HfSiC2(0 1 0) slab [Pmc2_1], 6.2 Å slab
functional: GW (G0W0 from r2SCAN)
computed smallest direct gap: 1.652 eV

Cs2Mn3Te4 [Ibam], neutral Mn vacancy (site 2 of 2), 36-atom cell
functional: LC-ωPBE
remark: not the ground state; doubtful: the k-mesh, or the interpolation on it, may be too coarse
computed widest gap near the Fermi level: 3.812 eV
computed gap between filled and empty levels: 3.812 eV

MgSc5Cu3Ni3 [Imm2]
functional: optPBE-vdW
remark: doubtful: it includes the strain energy of another functional's geometry
energy of formation: -0.4 eV per atom

SrLaSi3 [Cmcm]
functional: OFR2
density of states within about 0.4 eV of the Fermi level: 0.544 states/eV per atom

BaFeP(1 0 0) slab [P4/nmm], 5.7 Å slab
functional: r²SCAN
work function: 2.6 eV

CuPbF6(11-20) slab [R-3], 10.8 Å slab
functional: LDA
remark: doubtful: a missing or small moment may come from starting with too little spin, or none
net moment: 0.0 μB per atom

Ba3SrCu4O8 [Cm]
functional: PBEsol
volume: 16 Å³ per atom

PdAu3In3Sn3 [P3m1], neutral In-site vacancy (next to 1 Au, 3 Pd and 6 Sn), periodic cell with 30 atoms
functional: r²SCAN
mean outward shift of the defect site's first shell of neighbours: -0.054 Å
largest shift of a host atom: 0.132 Å